Computed values

At the r2SCAN+rVV10 on rescaled rev-vdW-DF2 geometries level, fluorine interstitial in the subsurface region of NiSi$_{2}$(111) (Si-terminated) (F coverage 9.8 atoms/nm² (5 per cell), most weakly bound atom at its most stable subsurface site within 2.58 Å of the surface, the rest staying adsorbed) (remark: the same calculation in rev-vdW-DF2 missed its lab check on pure metals; reference state: metastable, as a structure with another adatom moved lies lower) shows an energy difference ΔE with respect to F at the surface adsorption site of 2.56 eV.
At the RPBE on rescaled rev-vdW-DF2 geometries level, interstitial F in the subsurface of Si-terminated tetragonal WSi$_{2}$(112) (4 F adatoms per cell (4.8 nm⁻²), the most weakly bound one moved to its preferred site between 2.15 and 4.3 Å deep while the rest remain adsorbed) (remark: the same calculation in rev-vdW-DF2 missed its lab check on pure metals; metastable, as a structure with a displaced host atom lies lower) shows an energy difference ΔE with respect to F at the surface adsorption site of 6.29 eV.
At the RPBE on rescaled rev-vdW-DF2 geometries level, fluorine interstitial in the subsurface region of NiAl(100) (Al-terminated) (F coverage 10.6 atoms/nm² (7 per cell), most weakly bound atom at its most stable subsurface site within 2.15 Å of the surface, the rest staying adsorbed) (remark: the same calculation in rev-vdW-DF2 missed its lab check on pure metals; reference state: metastable, as a structure with a displaced host atom lies lower) shows an energy difference ΔE with respect to F at the surface adsorption site of 2.04 eV.
At the rev-vdW-DF2 level, fluorine interstitial in the subsurface region of TaSi$_{2}$(10$\bar{1}$2) (Si-terminated) (F coverage 9.8 atoms/nm² (10 per cell), most weakly bound atom at its most stable subsurface site within 2.15 Å of the surface, the rest staying adsorbed) (remark: this method missed its lab check on pure metals; the layer reconstructs the surface, and other reconstructions may be lower; metastable, as a structure with a displaced host atom lies over 1 eV lower; reference state: metastable, as a structure with a displaced host atom lies lower) shows an energy difference ΔE with respect to F at the surface adsorption site of 2.97 eV.